DFT results

Compound, Symmetry, Case, Functional, Electronic DOS in a window of about ±0.4 eV centered on the Fermi energy [states/eV per atom]
V3W2Al intermetallic, "P4/mmm, No. 123", "neutral W-on-Al antisite defect, periodic cell with 24 atoms", HSE06, 0.579
CuFeCoGe2 (copper iron cobalt germanide), "P2/c, No. 13", "Cu-site Au, 1/6 substitution", PBEsol, 0.681
La4Ni3Sb8 (lanthanum nickel antimonide), "P-4m2, No. 115", -, r²SCAN, 0.586
In5Te2SeS2, C2/m, "neutral Se-on-Te antisite, 30-atom cell", r²SCAN+SOC, 0.363
Y3Al4Ge2 (yttrium aluminum germanide), "P31m, No. 157", "neutral N at an interstitial site, periodic cell with 27 atoms", r²SCAN+D3(BJ)-ATM, 0.333
ordered ScSe0.25S0.75, "Pm-3m, No. 221", "neutral Se vacancy, periodic cell with 32 atoms", r²SCAN, 0.586
MgAg3Ga3, R-3m, -, r²SCAN, 0.296
ordered Ga1.5Al1.5N2As, "P3m1, No. 156", "neutral N vacancy (site 4 of 4), periodic cell with 36 atoms", LDA, 0.201
AgTaS3, Cmcm, "Au substituting for Ag, 1 in 6", optB88-vdW, 0.054
TaIrAl2, P4/mmm, "Pb substituting for Al, 1 in 16", HSE06, 0.218
ZrTa2AlC2, P63/mmc, -, LDA, 0.290
Sc3AsS2, "C2/m, No. 12", "As-site Ge, 1/5 substitution", WC, 0.434